compound  symmetry  system  functional  result
Pd6AuIn8 (11-20)  R-3  thickness t = 7.8 Å  r2SCAN meta-GGA  work function 4.44 eV
double perovskite Sr2AlTaO6  -  substitutional In on the Sr site, x_In = 12.5%  r2SCAN meta-GGA  lattice constant a 7.782 Å; mean distance from the doped site to its 12 nearest neighbours 2.760 Å; change in volume per atom -0.184 %
RuW3Ni2Cu2Al8  Fmmm  -  DFT (PBEsol)  transverse speed of sound in a polycrystal 2.714 km/s; elastic Debye temperature 380.5 K
IrNi5 (110)  C2/m  thickness t = 12.8 Å  r2SCAN meta-GGA  net magnetic moment 0.82 μB per atom
Sc2CuSi3  Fmmm  substitutional Lu on the Sc site (next to 2 Cu and 10 Si), 1 of 12 replaced  HSEsol  density of states within about 0.4 eV of the Fermi level 0.257 states/eV per atom
HfZr12Al3  P4/mmm  neutral Hf on the Al site (site 1 of 2), calculated in a cell of 32 atoms  HSE06 hybrid DFT  density of states within about 0.4 eV of the Fermi level 0.840 states/eV per atom
Ge2Sb4STe7  Pm  neutral Ge on the Te site (site 6 of 7), calculated in a cell of 28 atoms  rVV10  calculated widest gap near the Fermi level 0.300 eV; calculated gap between filled and empty levels 0.000 eV
Sr4Ni4Sn2Si3Ge3  Cm  -  DFT (PBEsol)  formation energy -0.54 eV per atom